harmonic transition-state theory on rev-vdW-DF2 predicts that the reaction SiH2F2* → SiH2F* + F* on Ru/Si-terminated CsCl-type RuSi(110) (remark: this method missed its lab check on barriers; it probably has a faster way to split) has a log10 of the forward rate constant in s⁻¹ (200 °C) of 0.4, a log10 of the forward rate constant in s⁻¹ (300 °C) of 2.6, a log10 of the forward rate constant in s⁻¹ (400 °C) of 4.1, a log10 of the backward rate constant in s⁻¹ (300 °C, per site at unit coverages) of 8.8 and a log10 of the reaction probability per collision from the gas (300 °C) of -0.5. harmonic transition-state theory on rev-vdW-DF2 gives the reaction cyclo[CH(SiCl3)CHCHCHCH]* → cyclo[CH(SiCl2)CHCHCHCH]* + Cl* on Si-terminated hexagonal MoSi2(10-11) (remark: this method missed its lab check on barriers; the barrier may be too low, as DFT didn't follow the whole path) a log10 of the forward rate constant in s⁻¹ (200 °C) of -2.2, a log10 of the forward rate constant in s⁻¹ (300 °C) of 0.5, a log10 of the forward rate constant in s⁻¹ (400 °C) of 2.4, a log10 of the backward rate constant in s⁻¹ (300 °C, per site at unit coverages) of -8.0 and a log10 of the reaction probability per collision from the gas (300 °C) of -6.6. harmonic transition-state theory on r²SCAN+rVV10//rev-vdW-DF2 gives the reaction CH3C(O)NCH2* → CH3C(O)NCH* + H* on Ru(0001) (remark: the same calculation in rev-vdW-DF2 missed its lab check on barriers) a log10 of the forward rate constant in s⁻¹ (200 °C) of 9.6, a log10 of the forward rate constant in s⁻¹ (300 °C) of 10.2, a log10 of the forward rate constant in s⁻¹ (400 °C) of 10.7, a log10 of the backward rate constant in s⁻¹ (300 °C, per site at unit coverages) of 8.3 and a log10 of the reaction probability per collision from the gas (300 °C) of 0.0. harmonic transition-state theory on RPBE//rev-vdW-DF2 gives the reaction Al(iPr-amd)(C2H5)* → Al(iPr-amd)* + C2H5* on Al/Ni-terminated NiAl(110) (iPr-amd: N,N'-diisopropylacetamidinate) a log10 of the forward rate constant in s⁻¹ (200 °C) of 9.4, a log10 of the forward rate constant in s⁻¹ (300 °C) of 10.2, a log10 of the forward rate constant in s⁻¹ (400 °C) of 10.7 and a log10 of the backward rate constant in s⁻¹ (300 °C, per site at unit coverages) of 6.7. harmonic transition-state theory on rev-vdW-DF2 gives the reaction cyclo[C(CF3)CHC(CF3)OSiHO]* → SiHOC(CF3)(CHC(CF3)(O))* on Rh(111) (remark: this method missed its lab check on barriers) a log10 of the forward rate constant in s⁻¹ (200 °C) of 7.9, a log10 of the forward rate constant in s⁻¹ (300 °C) of 8.8, a log10 of the forward rate constant in s⁻¹ (400 °C) of 9.4 and a log10 of the backward rate constant in s⁻¹ (300 °C) of 11.7. harmonic transition-state theory on r²SCAN+rVV10//rev-vdW-DF2 gives the reaction H2* → 2 H* on Mo(110) precovered with 10.7 O per nm² (1.12 nm² cell) (remark: the same calculation in rev-vdW-DF2 missed its lab check on clean surfaces' barriers; the layer has a lower arrangement that the search missed) a log10 of the forward rate constant in s⁻¹ (200 °C) of 12.1, a log10 of the forward rate constant in s⁻¹ (300 °C) of 12.2, a log10 of the forward rate constant in s⁻¹ (400 °C) of 12.3 and a log10 of the reaction probability per collision from the gas (300 °C, if the layer doesn't block it) of -0.3. harmonic transition-state theory on optB88-vdW//rev-vdW-DF2 gives C2H5(a) → CH3CH(a) + H(a) on the Al-terminated (110) face of Al3Ta (remark: the same calculation in rev-vdW-DF2 missed its lab check on barriers) a log10 of the forward rate constant in s⁻¹ (200 °C) of -4.2, a log10 of the forward rate constant in s⁻¹ (300 °C) of -1.3, a log10 of the forward rate constant in s⁻¹ (400 °C) of 0.7 and a log10 of the backward rate constant in s⁻¹ (300 °C, per site at unit coverages) of 3.4. harmonic transition-state theory on r²SCAN+rVV10//rev-vdW-DF2 gives the reaction Mo(HN(CH3)2)(N(CH3)2)(NH)* → Mo(N(CH3)2)(NH)* + HN(CH3)2* on Mo/N-terminated β-Mo2N(001) (remark: the same calculation in rev-vdW-DF2 missed its lab check on barriers; the barrier may be too low, as DFT didn't follow the whole path) a log10 of the forward rate constant in s⁻¹ (200 °C) of 3.6, a log10 of the forward rate constant in s⁻¹ (300 °C) of 5.5, a log10 of the forward rate constant in s⁻¹ (400 °C) of 6.9 and a log10 of the backward rate constant in s⁻¹ (300 °C, per site at unit coverages) of 2.8. harmonic transition-state theory on RPBE//rev-vdW-DF2 gives the reaction CuI* + Al* → AlI* + Cu* on Al-terminated θ-CuAl2(001) (remark: the saddle is only one stage's, and another may be higher; a lower minimum lies just before the saddle; DFT didn't follow the whole path) a log10 of the forward rate constant in s⁻¹ (200 °C, per site at unit coverages) of 7.1, a log10 of the forward rate constant in s⁻¹ (300 °C, per site at unit coverages) of 8.2 and a log10 of the forward rate constant in s⁻¹ (400 °C, per site at unit coverages) of 8.9. harmonic transition-state theory on r²SCAN+rVV10//rev-vdW-DF2 predicts that the reaction NH* + O* → OH* + N* on Ir(111) (remark: the same calculation in rev-vdW-DF2 missed its lab check on barriers) has a log10 of the forward rate constant in s⁻¹ (200 °C, per site at unit coverages) of -2.9, a log10 of the forward rate constant in s⁻¹ (300 °C, per site at unit coverages) of -0.1, a log10 of the forward rate constant in s⁻¹ (400 °C, per site at unit coverages) of 1.9 and a log10 of the backward rate constant in s⁻¹ (300 °C, per site at unit coverages) of 3.2. harmonic transition-state theory on r²SCAN+rVV10//rev-vdW-DF2 predicts that the surface reaction Me-amd(ads) + CH3OH(ads) → HMe-amd(ads) + CH3O(ads) on Ni(111) (HMe-amd: N,N'-dimethylacetamidine, Me-amd: N,N'-dimethylacetamidinate) (remark: the same calculation in rev-vdW-DF2 missed its lab check on barriers) has a log10 of the forward rate constant in s⁻¹ (200 °C, per site at unit coverages) of 8.6, a log10 of the forward rate constant in s⁻¹ (300 °C, per site at unit coverages) of 8.9, a log10 of the forward rate constant in s⁻¹ (400 °C, per site at unit coverages) of 9.2 and a log10 of the backward rate constant in s⁻¹ (300 °C, per site at unit coverages) of 8.2. harmonic transition-state theory on rev-vdW-DF2 gives the reaction AlH2(acac)* → AlH2* + acac* on Al/Co-terminated CoAl(110) (acac: acetylacetonate) (remark: this method missed its lab check on barriers; a much lower path may exist) a log10 of the forward rate constant in s⁻¹ (200 °C) of -7.7, a log10 of the forward rate constant in s⁻¹ (300 °C) of -4.5, a log10 of the forward rate constant in s⁻¹ (400 °C) of -2.1, a log10 of the backward rate constant in s⁻¹ (300 °C, per site at unit coverages) of 5.8 and a log10 of the reaction probability per collision from the gas (300 °C) of 0.0. harmonic transition-state theory on RPBE//rev-vdW-DF2 gives the surface reaction TiCl4* + AlI2* ⟶ AlClI2* + TiCl3* on the Al-terminated Al3Ti(110) slab (remark: the saddle has no imaginary mode on a rigid slab; the program warned about an electronic state) a log10 of the forward rate constant in s⁻¹ (200 °C, per site at unit coverages) of 7.1, a log10 of the forward rate constant in s⁻¹ (300 °C, per site at unit coverages) of 8.1, a log10 of the forward rate constant in s⁻¹ (400 °C, per site at unit coverages) of 8.8 and a log10 of the backward rate constant in s⁻¹ (300 °C, per site at unit coverages) of 9.3. harmonic transition-state theory on RPBE//rev-vdW-DF2 predicts that the fragmentation of surface-bound Si3H8 into surface-bound SiH3SiH2 and SiH3 on the Si-terminated (021) plane of C49-type TiSi2 (a shortest, b longest) (remark: an adsorbate has partly split; further bonds break past the saddle; the reactant is unbound in this method, so this means little) has a log10 of the forward rate constant in s⁻¹ (200 °C) of 11.4, a log10 of the forward rate constant in s⁻¹ (300 °C) of 11.7 and a log10 of the forward rate constant in s⁻¹ (400 °C) of 11.8. harmonic transition-state theory on r²SCAN+rVV10//rev-vdW-DF2 gives the reaction Ti(CH3CH(CH3)O)4(NH2)* → Ti(CH3CH(CH3)O)4* + NH2* on N/Ti-terminated TiN(100) (remark: the same calculation in rev-vdW-DF2 missed its lab check on barriers) a log10 of the forward rate constant in s⁻¹ (200 °C) of 1.5, a log10 of the forward rate constant in s⁻¹ (300 °C) of 3.5, a log10 of the forward rate constant in s⁻¹ (400 °C) of 5.0 and a log10 of the backward rate constant in s⁻¹ (300 °C, per site at unit coverages) of 6.1. harmonic transition-state theory on RPBE//rev-vdW-DF2 gives the reaction Pt(Cp)* + H* → Pt* + CpH* on Si-terminated PtSi(011) (axes b < a < c) (remark: only an estimate, as no saddle converged) a log10 of the forward rate constant in s⁻¹ (200 °C, per site at unit coverages) of -0.1, a log10 of the forward rate constant in s⁻¹ (300 °C, per site at unit coverages) of 2.5, a log10 of the forward rate constant in s⁻¹ (400 °C, per site at unit coverages) of 4.3 and a log10 of the backward rate constant in s⁻¹ (300 °C, per site at unit coverages) of 4.3.